{"compound": "4H-carborundum", "system": "As–Be defect pair (As_Si–Be_Si), 4H polytype, charge 0, spin 1/2, on the hexagonal site of Si and the quasi-cubic site of Si, about C1 symmetry, nucleus: Si with 4 C at 1.86 to 1.90 Å, 1.86 Å from the atom with the most spin, the highest in isotropic coupling's size of 3 such", "method": "r2SCAN on HSE06 geometries", "remark": "the isotropic part lacks core polarization", "²⁹Si Fermi contact term [MHz]": 27.0, "anisotropic HF interaction constant b for ²⁹Si (defined by A∥ = a + 2b) [MHz]": -0.97}
{"compound": "elemental silicon (Si)", "system": "Pt–Zn defect pair (Pt_Si–Zn_Si), charge -1, spin 1/2, about Cs symmetry, nucleus: Si with 4 Si at 2.36 Å, 5.99 Å from the atom with the most spin, mean of 2 alike", "method": "DD-PBE0 on HSE06 geometries", "remark": "sensitive to the k-mesh; the isotropic part lacks core polarization", "²⁹Si Fermi contact term [MHz]": -20.1, "anisotropic HF interaction constant b for ²⁹Si (defined by A∥ = a + 2b) [MHz]": -2.13}
{"compound": "β-trisilicon tetranitride", "system": "Ag-on-Si substitution (Ag_Si), charge +1, spin 2, about Cs symmetry, nucleus: Si with 4 N at 1.71 to 1.74 Å, 4.14 Å from the atom with the most spin, mean of 2 alike", "method": "r2SCAN on HSE06 geometries", "remark": "the ground state is unsure; the isotropic part lacks core polarization", "²⁹Si Fermi contact term [MHz]": 4.81, "anisotropic HF interaction constant b for ²⁹Si (defined by A∥ = a + 2b) [MHz]": -0.25}